According to HSE06 on r²SCAN geometries, Zn2SnO4 (P4122), with 25% of Sn replaced by Mo (3.1 × 10^21 cm^-3) (periodically repeated neutral dopants, lattice constants fixed at the undoped r2SCAN values, no SOC) (remark: not checked against measurements) has a theoretical mean energy of the majority-spin Mo d level in the gap (above the valence band edge) of 1.79 eV, a theoretical bottom of the majority-spin Mo d level in the gap (above the valence band edge) of 1.65 eV, a theoretical top of the majority-spin Mo d level in the gap (above the valence band edge) of 1.92 eV, a filling of the majority-spin Mo d level in the gap of 100 % and a share on Mo of the majority-spin Mo d level in the gap of 71 %.

According to HSE06 on r²SCAN geometries, an O atom (bonded to 2 Ga; to 2 Ga and 1 Zn without the defect; 1.61 Å from the defect) at interstitial H (charge -1; as a hydroxyl; nearest metals Ga at 2.3 Å, Ga at 2.4 Å, Ga at 2.6 Å, Zn at 2.7 Å and Ga at 3.1 Å) in amorphous Ga-Zn oxide (Ga:Zn = 5:1) (remark: such values missed their lab check; a learned potential made the glass; metals trap two of the electrons) has a quadrupole coupling C_Q of ¹⁷O of -5.99 MHz.

According to r²SCAN+rVV10//rev-vdW-DF2, the surface reaction (CH3)3CNH2* → CH3C(CH2)(CH3)NH2* + H* over Ir(111) at a Me-amd coverage of 2.5 per nm² (1.61 nm² cell, Me-amd: N,N'-dimethylacetamidinate) (remark: the same calculation in rev-vdW-DF2 missed its lab check on clean surfaces' barriers; any barrier to entering the layer is left out) has an energy of the transition state relative to the gas-phase reactant of -0.53 eV.

According to r²SCAN+rVV10, the band of the Si-O stretch of OH bonded to Si (mixed with the bend of OH bonded to Si; the lower in wavenumber of 2 such; one mode per cell) at the reacting site after the step Hf-O-H* + SiH3(NiPr2) → Hf-O-SiH3* + HNiPr2 (earlier: HfCl4 binds at O-H and loses Cl as HCl, then H2O replaces the grafted group's Cl with OH, releasing HCl (three times)) on α-cristobalite SiO2(101) with 4.9 single silanols per nm² (1.6 nm² cell) (remark: the product may have lower forms) has a mean length of the stretching bonds of 1.615 Å, a Cartesian force constant between the bond's two atoms (along the bond) of 27.9 eV/Å² and a share of the named motion in the band of 42 %.

According to DFT (r2SCAN), an O atom (bonded to 1 In and 2 Ga; 3.37 Å from the defect) at interstitial H (charge +1; as a hydroxyl; nearest metals Ga at 2.6 Å, Ga at 2.6 Å, In at 2.7 Å, Zn at 2.8 Å and Ga at 2.8 Å) in amorphous In-Ga-Zn-O (In:Ga:Zn = 2:3:1) (remark: not checked against measurements; a learned potential made the glass; includes a lasting rearrangement of the glass; without the cell's charged background, about 0.2 eV higher per unit of positive charge; with the core hole its sign may differ) has an initial-state O 1s binding-energy shift (relative to its element's mean in the defect-free film) of -0.64 eV and an initial-state O 1s binding-energy shift (relative to the same atom without the defect) of -0.03 eV.

At the hybrid DFT (HSE06) level, a Li_Si center in 3C-SiC in F-43m (q = -1, spin state 2S = 2) (remark: rough, as its electronic state depends on the k-points) shows an on-site force constant of Li (softest direction) of 4.4 eV/Å², an on-site force constant of Li (intermediate direction) of 4.8 eV/Å² and an on-site force constant of Li (stiffest direction) of 7.8 eV/Å².

According to RPBE on rescaled r²SCAN geometries, the Co_Cu-O_i pair in Cu in Fm-3m (108-site cell, d_pair = 1.91 Å, 4 host neighbors in common, CN(O–Cu) = 5) (remark: not checked against measurements) has a binding energy (positive if they attract) of 0.235 eV.

According to r²SCAN+rVV10//rev-vdW-DF2, MoF5 adsorbed on the N(CH3)2-precovered Si-terminated Mo3Si(110) surface (3.0 N(CH3)2/nm²) (periodic surface cell of 1.35 square nanometres) (remark: the same calculation in rev-vdW-DF2 missed its lab check on clean surfaces; the layer rearranges into a higher form than its reference, and a lower one may exist; an adsorbed state may be short-lived) has a change in adsorption energy from the clean surface (positive if weaker) of 0.20 eV.

At the r²SCAN on r²SCAN+rVV10 geometries level, the reaction Si-Si + H2S → Si-SH + H-Si of one molecule with one Si-Si bond in amorphous SiC:H with a hydrogen content of 42 at.% (simulation cell Si40C44H60) (at one 2.39 Å bond picked for a low product, with the attacked Si bonded to 2 C and 2 Si, and the leaving Si to 1 H, 2 C and 1 Si at angles of 98°, 116° and 116° to the bond) (remark: not checked against measurements; the glass is a bond-switching model) shows an energy of the molecule beside the bond before it reacts (relative to the free gas and the empty glass) of 0.65 eV.

According to DD-RSH-CAM, a Ca_La center in cubic La2O3 (Wyckoff position 24d, coordinated by 6 O at an average distance of 2.45 Å) has a distance from the Ca atom to its nearest neighbour, O (charge +2) of 2.21 Å, a displacement of the Ca atom from the lattice site (charge +2) of 0.52 Å, a distance from the Ca atom to its nearest neighbour, O (charge +1) of 2.33 Å, a displacement of the Ca atom from the lattice site (charge +1) of 0.24 Å, a distance from the Ca atom to its nearest neighbour, O (charge -1) of 2.45 Å and a displacement of the Ca atom from the lattice site (charge -1) of 0.02 Å.

According to DFT (r2SCAN), a nearest-neighbor Ge_Si–Zn_Si pair in c-Si (μ_tot(q = -1) = 1 μB, μ_tot(q = -2) = 0 μB) (remark: such values missed their lab check) has a relaxation energy (charge -1, from the geometry of charge -2) of 0.05 eV, a Huang Rhys factor (charge -1, from the geometry of charge -2) of 2.5, an effective phonon energy (charge -1, along the -1/-2 configuration coordinate) of 20 meV, a relaxation energy (charge -2, from the geometry of charge -1) of 0.08 eV, a Huang Rhys factor (charge -2, from the geometry of charge -1) of 3.3 and an effective phonon energy (charge -2, along the -1/-2 configuration coordinate) of 24 meV.

According to RPBE on r²SCAN geometries, Be on Ni's site in amorphous Ni50Zr50 (mean over sites) (remark: not checked against measurements; a learned potential made the glass; only 2 sites gave a value; sites were chosen for an easy hop of the host's atom) has a binding energy to a neighbouring Ni vacancy (positive if they attract) of -0.05 eV and a barrier to hop into a neighbouring Ni vacancy of 0.48 eV.

At the harmonic transition-state theory on RPBE//rev-vdW-DF2 level, the reaction RuCp2* → Ru(cyclo[CCHCHCHCH])(Cp)* + H* on Ru(0001) precovered with 7.5 CO per nm² (periodic surface cell of 1.59 square nanometres) (remark: may be too fast, as any rise to the separated fragments isn't counted; the reactant is unbound in this method, so this means little) shows a log10 of the forward rate constant in s⁻¹ (200 °C) of 8.6, a log10 of the forward rate constant in s⁻¹ (300 °C) of 9.4 and a log10 of the forward rate constant in s⁻¹ (400 °C) of 10.0.

At the r²SCAN+rVV10 level, a single In adatom on bare RuAl(110) (remark: this method missed its lab check on metal adatoms; the program warned about an electronic state; the slab's magnetism may be an artefact) shows an adsorption energy from the free atom (negative if bound) of -3.522 eV.

At the DD-PBE0 on HSE06 geometries level, a nearest-neighbor Ca_Al–Ca_Al pair in wurtzite AlN (charge -1, spin 1/2, about Cs symmetry, nucleus: Al with 4 N at 1.84 to 1.89 Å, 1.84 Å from the atom with the most spin, mean of 2 alike) (remark: the isotropic part lacks core polarization) shows an isotropic ²⁷Al hyperfine coupling a of -28.8 MHz and an axial ²⁷Al hyperfine coupling b (A∥ = a + 2b) of 0.97 MHz.

According to harmonic transition-state theory on optB88-vdW//rev-vdW-DF2, the decomposition of surface-bound Rh(CH2CHCH2)(CO)2 to surface-bound Rh(CH2CCH2)(CO)2 and H on Si-terminated MnP-type RhSi(011) (b < a < c) bearing a Cl precoverage of 7.6 per nm² (periodic surface cell of 1.58 square nanometres) (remark: the same calculation in rev-vdW-DF2 missed its lab check on clean surfaces' barriers; the layer rearranges into a higher form than its reference, and a lower one may exist; the barrier may be too low, as DFT didn't follow the whole path; may be too fast, as any rise to the separated fragments isn't counted) has a log10 of the forward rate constant in s⁻¹ (200 °C) of 4.7, a log10 of the forward rate constant in s⁻¹ (300 °C) of 6.4, a log10 of the forward rate constant in s⁻¹ (400 °C) of 7.7 and a log10 of the reaction probability per collision from the gas (300 °C, if the layer doesn't block it) of -5.5.

At the PBEsol on r²SCAN geometries level, a Nb_Mo center in MoP in P-6m2 (Δμi ≤ 0 and vacancy E_f ≥ 0 as the only bounds on the rich limits, no limits from other compounds) (remark: not checked against measurements) shows a solution energy (Mo-rich, Nb from bulk Nb) of -0.56 eV and a solution energy (P-rich, Nb from bulk Nb) of -2.08 eV.

According to r²SCAN+rVV10 on rescaled rev-vdW-DF2 geometries, surface-bound atomic sulfur on rhodium (100) (1.7 S atoms per nm², energetically preferred site) (remark: the same calculation in rev-vdW-DF2 missed its lab check on pure metals) has an adsorption energy (S taken from gaseous H2S minus H2, negative if exothermic) of -3.08 eV.

According to r²SCAN ΔSCF on HSE06 geometries, an O atom (bonded to 2 Si at 1.60 to 1.70 Å with an angle of 132°; 3.4 Å from the defect's centre; 1.7 Å into the Si0.5Ge0.5 from the interface) at interstitial H (charge -1; 3.3 Å into the Si0.5Ge0.5 from the interface) in a stack of Si0.5Ge0.5(001)/SiO2 heterostructure with the Si0.5Ge0.5 epitaxially strained to Si (remark: atoms' shifts narrowly missed their lab check; one small model of the interface; the alloy is an ordered stand-in) has a core-level O 1s binding-energy shift (relative to the same atom without the defect) of -1.07 eV.

At the DFT (r2SCAN) level, a Zn atom (bonded to 4 O; 3.16 Å from the defect) at interstitial H (charge -1; as H on metal; nearest metals Zn at 1.7 Å, Zn at 1.7 Å, Zn at 3.2 Å, Ga at 3.3 Å and Ga at 3.3 Å) in amorphous gallium zinc oxide with an atomic Ga:Zn ratio of 1:1 (remark: not checked against measurements; a learned potential made the glass; usually not the lowest form at this charge; without the cell's charged background, about 0.2 eV higher per unit of positive charge; with the core hole its sign may differ) shows an initial-state Zn 1s binding-energy shift (relative to its element's mean in the defect-free film) of -0.10 eV and an initial-state Zn 1s binding-energy shift (relative to the same atom without the defect) of 0.02 eV.

At the DFT (r2SCAN) level, an isolated 3.12 nm thick (111) slab of AuAl2 in Fm-3m (conduction along [10-1] at 300 K, partitioned by atomic-sphere projection weights, slab of 27 atomic layers cleaved to leave Al 0.87 Å above the underlying Au plane on each face) shows a share of the ballistic conductance (layer 13 from the top, Al) of 1.8 % and a share of the ballistic conductance (layer 14 from the top, Au) of 6.4 %.

At the r²SCAN+rVV10 level, the reaction W-O + H2O → W-OH + H-O of one molecule with one W-O bond in vitreous WO3 (one bond selected for low E_product, r = 1.84 Å, θ(W–O–W) = 122°, nearest neighbors of attacked W: 4 O, of leaving O: 2 W) (remark: a learned potential made the glass; its cells are open ones, with large voids) shows a zero-point correction to the reaction energy (from the free gas and the empty glass) of 0.02 eV.

At the DFT (r2SCAN) level, NbAl3 in I4/mmm (D0₂₂-type, tensile strain along [111] with all other stress components relaxed) shows a Young's modulus (at small strain) of 275 GPa.

At the PBE0-D3(BJ)//ωB97X-D3(BJ) level, the gas-phase dissociative electron attachment e⁻ + BMe2(hfac) → BMe(hfac)⁻ + CH3 (hfac: hexafluoroacetylacetonato) (remark: not checked against measurements) shows a thermochemical threshold energy at 0 K of -0.11 eV.

According to transition-state theory on r²SCAN+rVV10, the reaction Si-C + CH3OH → Si-OCH3 + H-C of one molecule with one Si-C bond in amorphous SiOCN with 11 at.% H (Si40O40N18C10H14 model) (at a single typical bond 1.88 Å long, where the attacked Si has 2 Si–O, 1 Si–N and 1 Si–C bonds and the leaving C has 2 C–H and 2 C–Si bonds, the reacting one at 106°, 106° and 129° to the others) (remark: not checked against measurements; the glass is a bond-switching model; no tunnelling or back reaction) has a log10 of the prefactor in s⁻¹ (including the zero-point term, 25 °C) of 14.8, a log10 of the rate constant in s⁻¹ (once the molecule is beside the bond, 400 °C) of -0.2, a log10 of the rate per bond in s⁻¹ (in equilibrium with the gas at 1 bar, 400 °C) of -9.8, a log10 of the prefactor in s⁻¹ (including the zero-point term, 400 °C) of 13.8, a log10 of the rate constant in s⁻¹ (once the molecule is beside the bond, 900 °C) of 5.4 and a log10 of the rate per bond in s⁻¹ (in equilibrium with the gas at 1 bar, 900 °C) of -3.7.

According to RPBE//r²SCAN+rVV10, the reaction O-GaEt2* + H2O → O-GaEt(OH)* + C2H6 (co-reactant's ligand exchange; following O-H* + GaEt3 → O-GaEt2* + C2H6; the grafted Ga is bonded to one O and one OH of the surface) on m-HfO2(-111) surface with mixed hydroxylation, 2.3 bridging and 2.3 terminal OH per nm² (1.31 nm² simulation cell) (remark: r2SCAN+rVV10 missed its lab check on barriers; a higher saddle may lie on the way; the barrier may be largely the molecule's release from another site; the saddle covers only a later part of the step) has an activation barrier (from the adsorbed state) of 0.94 eV and a transition-state energy (relative to the separated reactants) of 0.29 eV.

According to DFT (PBEsol), a 2D SnGeSeTe sheet with the SnS prototype structure, Ge and Se on the upper face and Sn and Te on the lower face (paraelectric phase, fully relaxed) (remark: not checked against measurements; the gap closes away from the polar form, so it's sensitive to the k-mesh) has an energy relative to the polar form of 114.29 meV per 4-atom cell.

According to DFT (r2SCAN), an O atom (bonded to 2 In and 2 Zn at 2.04 to 2.11 Å) in amorphous indium zinc oxide with an atomic In:Zn ratio of 2:1 (quenched structure 4, no defects) (remark: such values missed their lab check; a learned potential made the glass) has a quadrupole coupling C_Q of ¹⁷O of 2.05 MHz and a field-gradient asymmetry η of 0.88.

At the hybrid DFT (HSE06) level, a nearest-neighbor Ag_Zn–V_Zn pair in zincite (ZnO) (charge -2, spin 1/2, about Cs symmetry, nucleus: O with 3 Zn at 1.92 to 1.97 Å and 1 Ag at 2.07 Å, 2.07 Å from the atom with the most spin) shows a net p spin on the atom (in its PAW sphere) of 0.061 electrons.

According to ωB97M-V/C-PCM//B3LYP-D4, the NH2OH + SiH2(OH)(AsH2) reaction yielding SiH2(OH)(ONH2) + AsH3 in water (purely implicit solvation in pure water, undissociated molecules at 1 M) (remark: checked against only a few measurements) has a Gibbs energy of reaction at 25 °C of -73.0 kJ/mol.

At the DFT (r2SCAN) level, the 13 non-hydroxyl O atoms (those within 4 Å of the defect) at interstitial H (charge -1; as a hydroxyl; nearest metals In at 2.5 Å, In at 2.6 Å, In at 2.6 Å, In at 2.7 Å and In at 3.0 Å) in amorphous-phase In2O3 (remark: not checked against measurements; a learned potential made the glass; it may ionize in a larger cell; metals trap two of the electrons, and in HSE06 such forms are almost never as stable as charge +1; includes a lasting rearrangement of the glass; without the cell's charged background, about 0.2 eV higher per unit of positive charge) shows a mean initial-state O 1s binding-energy shift (relative to the same atoms without the defect) of -0.02 eV.

At the optB88-vdW//rev-vdW-DF2 level, MoOCl4(ads) → MoOCl3(ads) + Cl(ads) on Si-terminated tetragonal MoSi2(112), CH3-precovered at 6.5 nm⁻² (periodic surface cell of 1.24 square nanometres) (remark: the same calculation in rev-vdW-DF2 missed its lab check on clean surfaces' barriers; the layer has a lower arrangement that the search missed; the barrier may be too high, as the path starts above the reactants' lowest state; the surface itself rearranges; the layer rearranges into a higher form than its reference, and a lower one may exist; may include a further rebuilding of the surface) shows an energy of the transition state less that on the clean surface, both relative to the gas of 1.72 eV.